{"compound": "Ca adatom on a free-standing 1H-WS₂ monolayer containing a single top-layer S vacancy", "method": "rev-vdW-DF2 on r2SCAN+rVV10 geometries", "remark": "not checked against measurements; assumes that the spin changes freely", "activation energy for passing through the sheet from above, starting from the landing site [eV]": 8.40, "crossing barrier from the lower face to the upper face, with the landed adatom as initial state [eV]": 7.13}
{"compound": "elementary step CH₂OH* → CH₂* + OH* on Si-terminated PtSi(011) (b < a < c setting)", "method": "harmonic transition-state theory on rev-vdW-DF2", "remark": "this method missed its lab check on barriers", "log10 k_fwd (s⁻¹) at 200 °C": 6.2, "log10 k_fwd (s⁻¹) at 300 °C": 7.3, "log10 k_fwd (s⁻¹) at 400 °C": 8.0, "log10 of the reverse rate constant in s⁻¹ at 300 °C, per site at unit coverages": -2.3}
{"compound": "zinc-blende AlP", "space_group": "F4̄3m", "system": "P-site Ge (Ge_P), charge -1, no free-carrier scattering, 1e20 defects/cm³", "method": "r2SCAN + T-matrix and Boltzmann transport", "remark": "this method missed its lab check on dopants that give free carriers; the defect's scattering is probably a little low", "average phonon-defect scattering rate at 1 THz [ns⁻¹]": 0.11, "average phonon-defect scattering rate at 1.5 THz [ns⁻¹]": 0.75, "average phonon-defect scattering rate at 2 THz [ns⁻¹]": 4.1, "average phonon-defect scattering rate at 3 THz [ns⁻¹]": 140, "average phonon-defect scattering rate at 4 THz [ns⁻¹]": 86, "average phonon-defect scattering rate at 6 THz [ns⁻¹]": 65}
{"compound": "amorphous In-Ga-O with In:Ga = 1:5", "system": "H atom (neighbours Ga at 1.58 Å (which has 3 O), In at 2.10 Å (5 O); nearest O at 2.61 and 2.84 Å) at an O vacancy holding one H (charge 0; as H on metal; the missing O was bonded to 1 In and 2 Ga; nearest metals Ga at 1.8 Å, Ga at 2.0 Å, In at 2.1 Å, Ga at 3.6 Å and Ga at 3.6 Å)", "method": "r2SCAN", "remark": "not checked against measurements; a learned potential made the glass; it may ionize in a larger cell; this form is never the stable one in HSE06", "one-third of the trace of the ¹H hyperfine tensor [MHz]": 74.8, "¹H A-tensor principal value (smallest by absolute value) [MHz]": 69.0, "¹H hyperfine coupling tensor principal component (intermediate in magnitude) [MHz]": 70.8, "principal value of A(¹H) with the largest magnitude [MHz]": 84.7}
{"compound": "orthorhombic Al₂Fe₃Si₄", "space_group": "Cmcm", "system": "r2SCAN structure, axes a < c < b", "method": "PBEsol + Boltzmann transport with a constant mean free path", "remark": "not checked against measurements", "orbital contribution to the transverse MR ratio (3-axis avg., B·λ = 100 T·nm) [%]": 0.47, "orbital contribution to the transverse MR ratio (3-axis avg., B·λ = 1000 T·nm) [%]": 31, "longitudinal Lorentz-force magnetoresistance Δρ/ρ0 (three-axis mean, B × mean free path = 100 T nm) [%]": 0.14, "longitudinal Lorentz-force magnetoresistance Δρ/ρ0 (three-axis mean, B × mean free path = 1000 T nm) [%]": 4.0}
{"compound": "the reaction IrCp(CO)2* → IrCp(CO)* + CO* on Al/Ir-terminated IrAl(110)", "method": "RPBE//rev-vdW-DF2", "reaction barrier measured from the adsorbed reactant [eV]": 0.19, "transition-state energy relative to the gas-phase reactant [eV]": -1.05}
{"compound": "Ru(CH2C(CH)CH2)(C6H6) adsorbed on Ru(0001) precovered with 12.6 O per nm²", "system": "1.59 nm² cell", "method": "optB88-vdW//rev-vdW-DF2", "remark": "the same calculation in rev-vdW-DF2 missed its lab check on clean surfaces", "ΔEf (vs. Ru(s), CH₄(g), H₂(g)) [eV]": 11.42, "change in E_ads with respect to the pristine surface (positive = less strongly bound) [eV]": 2.84}
{"compound": "TiN(001)/a-HfO₂/TiN(001) stack with 5.2 extra O atoms per nm²", "system": "O atom (bonded to 1 H at 0.97 Å, 1 Ti at 2.00 Å and 1 Hf at 2.39 Å; bonded to the added H; 2.1 Å into the amorphous HfO2 from the electrode's outer plane) at interstitial H (2.4 Å into the amorphous HfO2 from the electrode's outer plane) in a stack", "method": "PBEsol ΔSCF on r2SCAN geometries", "remark": "atoms' shifts narrowly missed their lab check; one small model of the interface; the stack has a lower, rebuilt form; the oxide's binding energies are probably too high", "XPS binding energy of O 1s with respect to the Fermi level, calibrated to a single experimental line [eV]": 531.11}
{"compound": "ferroelectric orthorhombic HfO₂", "system": "Ti–vacancy pair moving on the Hf sublattice, path: the lowest for long-range travel along one line, charge -4", "method": "PBEsol", "remark": "not checked against measurements", "barrier height for migration [eV]": 2.26}
{"compound": "the gas-phase ion-pair formation e⁻ + ZrCl3(OPh) → ZrCl2(OPh)⁺ + Cl⁻ + e⁻", "method": "B2GP-PLYP-D3(BJ)//ωB97X-D3(BJ)", "remark": "not checked against measurements", "minimum energy thermochemically required for the reaction at 0 K [eV]": 8.60}
{"compound": "O vacancy with added H near the amorphous HfO₂/amorphous In₃GaZn₂O₈ interface", "system": "5.1 Å into the amorphous HfO2 from interface 1", "method": "HSE06", "remark": "one site in one model; the defect moves or rebonds away from this site; a lower structure may be missing; the passivant doesn't stay bonded at the defect; not checked against measurements", "binding energy (positive if bound) relative to interstitial H 5.6 Å into the amorphous HfO₂, Fermi level at the VBM of amorphous In₃GaZn₂O₈ [eV]": 0.13, "binding energy (positive if bound) relative to interstitial H 5.6 Å into the amorphous HfO₂, Fermi level at mid-gap of amorphous In₃GaZn₂O₈ [eV]": 0.13, "binding energy of H relative to interstitial H at 5.6 Å into the amorphous HfO₂, positive for bound, EF at the a-In₃GaZn₂O₈ CBM [eV]": 0.13}
{"compound": "gaseous OsO2Cl", "system": "name: chlorodioxoosmium", "method": "ωB97M-V without VV10//ωB97X-D3(BJ)", "remark": "not checked against measurements", "mean static electronic polarisability [Å^3]": 8.37}
{"compound": "orthorhombic NiSi", "space_group": "Pnma", "system": "randomly distributed Ni vacancies, 6.2 per 100 lattice sites, or 12% of the Ni sites", "method": "PBEsol", "remark": "a cell changed shape, which a film might not allow", "N(EF) [states/(eV atom)]": 0.28}
{"compound": "ZrAl3", "space_group": "I4/mmm", "system": "(112) surface, outer planes as cut: Al2/AlZr/Al2/AlZr at depths of 0.0/0.7/1.3/2.0 Å, axes: 4.0 × 4.0 × 17.3 Å", "method": "r2SCAN+rVV10//rev-vdW-DF2", "remark": "not checked against measurements", "γ_surf (at mid-range chemical potentials) [J m-2]": 1.73}
{"compound": "C–P pair (neutral atoms, isolated)", "system": "lowest electronic state found, head-on collision, by centre-of-mass energy", "method": "scalar-relativistic ωB97M-V", "remark": "not checked against measurements", "distance of closest approach r0 at E = 1000 eV [Å]": 0.2961, "distance of closest approach r0 at E = 3000 eV [Å]": 0.1668}
{"compound": "wurtzite Al₀.₆₇Sc₀.₃₃N with 2.08% Si on the cation sublattice and 2.08% C on the anion sublattice", "system": "stress-free, one quasi-random Al31Sc16SiCN47 cell, single domain", "method": "HSE06", "remark": "not checked against measurements", "elastic constant C11 [GPa]": 317, "elastic constant C12 [GPa]": 151, "elastic constant C13 [GPa]": 134, "elastic constant C33 [GPa]": 209, "elastic constant C44 [GPa]": 106}